First-principles data

Pca21 Bi2MoO6(100) on F-43m AlP(100)
functional: r2SCAN+rVV10 with HSE06 band edges
valence-band edge of Bi<sub>2</sub>MoO<sub>6</sub> above that of AlP: -1.14 eV
conduction-band edge of Bi<sub>2</sub>MoO<sub>6</sub> above that of AlP: -0.35 eV

film of AlSb(110) on YNiSb(110)
functional: r2SCAN+rVV10 with HSE06 band edges
valence-band edge of AlSb above that of YNiSb: -0.83 eV
conduction-band edge of AlSb above that of YNiSb: 0.33 eV

film of WS<sub>2</sub>(0001) on SrSi<sub>6</sub>N<sub>8</sub>(010)
functional: r2SCAN+rVV10 with HSE06 band edges
valence-band edge of WS<sub>2</sub> above that of SrSi<sub>6</sub>N<sub>8</sub>: 1.46 eV
conduction-band edge of WS<sub>2</sub> above that of SrSi<sub>6</sub>N<sub>8</sub>: -1.48 eV

P63/mmc Dy(10-11) on Pnma Sr2Sn(101)
functional: r2SCAN+rVV10 with HSE06 band edges
remark: this method failed a lab check: a barrier's change between two metals on one substrate; 4f levels left out
electron barrier height: 0.03 eV
hole barrier height: 0.50 eV

CdTe(110)/orthorhombic BaTiO<sub>3</sub>(010)
functional: r2SCAN+rVV10
W<sub>sep</sub>: 0.40 J m-2
minimum interfacial distance: 2.20 Å
interface dipole: 0.48 eV

β-W(100)/BaPd(010)
functional: r2SCAN+rVV10
W<sub>sep</sub>: 2.16 J m-2
minimum interfacial distance: 2.63 Å
contact potential difference (CPD): 2.97 eV

Pm-3m TiTc(110) on Fd-3m Si(110)
functional: r2SCAN+rVV10 with HSE06 band edges
remark: this method failed a lab check: a barrier's change between two metals on one substrate
electron barrier height: 0.55 eV
hole barrier height: 0.56 eV

Pt(111) on CdF2(110) (fluorite structure)
functional: r2SCAN+rVV10 with HSE06 band edges
electron barrier height: 1.77 eV

Bi<sub>2</sub>Ir<sub>2</sub>O<sub>7</sub>(111)/RbLuSe<sub>2</sub>(0001)
functional: r2SCAN+rVV10
remark: this method failed a lab check: work of separation
W<sub>sep</sub>: 0.67 J m-2

YRh on Ge(001)
functional: DFT-r2SCAN
interfacial energy: -0.30 J m-2

MgF<sub>2</sub>(110)/Lu<sub>2</sub>Si<sub>2</sub>O<sub>7</sub>(010)
functional: r2SCAN+rVV10
W<sub>sep</sub>: 1.13 J m-2
minimum interfacial distance: 1.99 Å
interface dipole: 1.16 eV

ScSb(100)/Sr<sub>3</sub>Ti<sub>2</sub>O<sub>7</sub>(001)
functional: r2SCAN+rVV10 with HSE06 band edges
remark: this method failed a lab check: a barrier's change between two metals on one substrate
electron barrier height: 0.24 eV
hole barrier height: 3.21 eV

PtS2 on Mo0.75W0.25S2
functional: HSE06 with r2SCAN's spin-orbit shift
theoretical band gap of Mo<sub>0.75</sub>W<sub>0.25</sub>S<sub>2</sub>: 2.064 eV
theoretical band gap of PtS<sub>2</sub>: 2.621 eV

Hf<sub>0.6</sub>Al<sub>0.4</sub>O<sub>1.31</sub>N<sub>0.33</sub> deposited on 4H-SiC
functional: r2SCAN with hybrid band edges
remark: a learned potential made the glass; this method failed a lab check: barrier for electrons
electron tunneling barrier: 0.653 eV

Al<sub>2</sub>Ti<sub>2</sub>O<sub>7</sub> deposited on SiGe
functional: dielectric-dependent PBE0
remark: a learned potential made the glass; this method failed its lab check
theoretical electronic band gap of the insulating layer: 5.570 eV

I-42d CuGaSe2(110) on I-42d CuInS2(110)
functional: DFT-HSE06
remark: this method missed its lab check
conduction-band edge of CuGaSe<sub>2</sub> above that of CuInS<sub>2</sub>: 0.42 eV

Ge–In<sub>x</sub>Al<sub>1−x</sub>As (x = 0.0625) heterointerface on Ge(110)
functional: HSE06 + spin-orbit coupling
valence-band edge of Ge above that of In<sub>0.0625</sub>Al<sub>0.9375</sub>As: 1.157 eV
theoretical band gap of Ge: 0.716 eV
theoretical band gap of In<sub>0.0625</sub>Al<sub>0.9375</sub>As: 1.895 eV

CoAl(110) on TiSi2(010) (C49 structure)
functional: r2SCAN+rVV10
W<sub>sep</sub>: 3.18 J m-2
work of adhesion (capped at twice the metal surface energy): 3.18 J m-2
contact angle θ: 79 °
interfacial distance: 1.89 Å

I4/mmm BaO2(001) on R-3m SnSb2Te4(0001)
functional: r2SCAN+rVV10
W<sub>sep</sub>: 0.34 J m-2
minimum interfacial distance: 3.37 Å
interface dipole: -0.25 eV

In<sub>x</sub>Ga<sub>1−x</sub>Sb (x = 0.125)–In<sub>0.4375</sub>Ga<sub>0.5625</sub>As<sub>0.25</sub>Sb<sub>0.75</sub> heterointerface on InAs(001)
functional: HSE06 + spin-orbit coupling
conduction-band edge of In<sub>0.4375</sub>Ga<sub>0.5625</sub>As<sub>0.25</sub>Sb<sub>0.75</sub> above that of In<sub>0.125</sub>Ga<sub>0.875</sub>Sb: -0.280 eV
valence-band edge of In<sub>0.125</sub>Ga<sub>0.875</sub>Sb above that of In<sub>0.4375</sub>Ga<sub>0.5625</sub>As<sub>0.25</sub>Sb<sub>0.75</sub>: 0.074 eV
theoretical band gap of In<sub>0.125</sub>Ga<sub>0.875</sub>Sb: 0.468 eV
theoretical band gap of In<sub>0.4375</sub>Ga<sub>0.5625</sub>As<sub>0.25</sub>Sb<sub>0.75</sub>: 0.262 eV

Os(0001)/MgF<sub>2</sub>(101)
functional: r2SCAN+rVV10 with HSE06 band edges
electron barrier height: 3.55 eV

NiWO4(120)/LiCoO2(0001)
functional: r2SCAN+rVV10
W<sub>sep</sub>: 1.19 J m-2
minimum interfacial distance: 1.91 Å
interface dipole: 2.89 eV

P-4m2 AlInAs2(001) [zincblende (100)] on Fd-3m ZnFe2O4(100)
functional: r2SCAN+rVV10 with HSE06 band edges
valence-band edge of AlInAs<sub>2</sub> above that of ZnFe<sub>2</sub>O<sub>4</sub>: 1.95 eV
conduction-band edge of AlInAs<sub>2</sub> above that of ZnFe<sub>2</sub>O<sub>4</sub>: 0.47 eV

ZnCl<sub>2</sub>(010)/PbS(110)
functional: r2SCAN+rVV10
W<sub>sep</sub>: 0.64 J m-2
minimum interfacial distance: 2.27 Å
interface dipole: 1.96 eV